{"formula": "BiAu4Pd4", "sg": "I4/mmm, #139", "xc": "r2SCAN meta-GGA", "magnitude of e²qQ/h at the Bi site [MHz]": 232, "highest-frequency Bi NQR line [MHz]": 38.7}
{"formula": "AgPd3Ca2Sb4", "sg": "P-4m2, #115", "xc": "r2SCAN meta-GGA", "visible light transmittance of a 10 nm film [%]": 56, "hyperbolic bandwidth [eV]": 0.00, "average interband ε₂ between 800 and 2500 nm": 36}
{"formula": "Ni2Ru2Rh7", "sg": "P-1", "xc": "r2SCAN meta-GGA", "E_form [eV atom⁻¹]": 0.04}
{"formula": "WTi", "sg": "Pmmn, #59", "xc": "r2SCAN meta-GGA", "reflectivity at 450 nm [%]": 52, "reflectivity at 550 nm [%]": 56, "reflectivity at 633 nm [%]": 56, "reflectivity at 650 nm [%]": 57}
{"formula": "CuPd4Cr", "sg": "P4/mmm, #123", "xc": "r2SCAN meta-GGA", "PDOS(E_F) of chromium 3d orbitals per eV per atom of Cr": 0.68, "PDOS(E_F) of palladium 4d orbitals per eV per atom of Pd": 0.54, "PDOS(E_F) of copper 3d orbitals per eV per atom of Cu": 0.19}
{"formula": "EuCs2I2Cl2", "sg": "I4/mmm, #139", "xc": "r2SCAN+rVV10", "site-resolved magnetic moment (Eu) [μB]": 6.84}
{"formula": "InZn5Ca6", "sg": "Cmmm, #65", "xc": "r2SCAN meta-GGA", "real part of the dielectric function at 633 nm": -2.3, "optical dielectric constant (imaginary part, 633 nm)": 9.5}
{"formula": "OsPb2SrO6", "sg": "P21/c, #14", "xc": "r2SCAN meta-GGA", "average Bader volume per Sr atom [Å³]": 16.5, "average Bader volume per Pb atom [Å³]": 21.5, "average Bader volume per Os atom [Å³]": 10.1, "average Bader volume per O atom [Å³]": 13.5}
{"formula": "GaCoSc4", "sg": "C2/c, #15", "xc": "r2SCAN meta-GGA", "PDOS(E_F) of scandium 3d orbitals per eV per atom of Sc": 0.68, "PDOS(E_F) of cobalt 3d orbitals per eV per atom of Co": 0.25, "PDOS(E_F) of gallium 4s orbitals per eV per atom of Ga": 0.018, "PDOS(E_F) of gallium 4p orbitals per eV per atom of Ga": 0.40}
{"formula": "Bi2Sr4S", "sg": "I4/mmm, #139", "xc": "r2SCAN+rVV10 shifted to the HSE06 gap", "calculated absorption onset relative to the band gap [eV]": 0.25, "threshold energy for direct absorption of 10 per micrometer [eV]": 1.64, "optical absorption coefficient for vertical transitions at a wavelength of 589 nm [per μm]": 21, "ideal solar conversion efficiency of a 0.5 micron thick PV cell without phonon-assisted absorption [%]": 24.5}
{"formula": "Aurivillius-phase barium bismuth niobate", "xc": "r2SCAN meta-GGA", "average Bader volume per Ba atom [Å³]": 20.1, "average Bader volume per Bi atom [Å³]": 19.0, "average Bader volume per Nb atom [Å³]": 8.9, "average Bader volume per O atom [Å³]": 12.9}
{"formula": "In2AgY", "sg": "P4/mmm, #123", "xc": "r2SCAN meta-GGA", "number of 4d electrons per yttrium atom in filled states": 2.3, "band center ε_4d − E_F of occupied Y states [eV]": -1.87, "number of 4d electrons per silver atom in filled states": 9.8, "band center ε_4d − E_F of occupied Ag states [eV]": -4.78, "number of 5s electrons per indium atom in filled states": 1.2, "band center ε_5s − E_F of occupied In states [eV]": -5.38}
{"formula": "Pt5Co4", "sg": "I4/mmm, #139", "xc": "r2SCAN meta-GGA", "bulk elastic modulus [GPa]": 223}
{"formula": "Cs3B3Se10", "sg": "P-1", "xc": "r2SCAN+rVV10", "E_form [eV atom⁻¹]": -0.67}
{"formula": "In5LaSr4", "sg": "P4/mmm, #123", "xc": "r2SCAN meta-GGA", "unscreened plasma frequency [eV]": 4.45, "v_F,rms [×10⁵ m/s]": 7.37, "ρ_0 × λ [×10⁻¹⁶ Ω m²]": 18.9, "smallest principal plasma frequency [eV]": 3.95, "maximum plasma frequency [eV]": 4.68, "best-axis ρλ [×10⁻¹⁶ Ω m²]": 16.9}
{"formula": "ScY2S3", "sg": "P-3m1, #164", "xc": "r2SCAN meta-GGA", "average Bader volume per Y atom [Å³]": 15.1, "average Bader volume per Sc atom [Å³]": 11.1, "average Bader volume per S atom [Å³]": 26.1}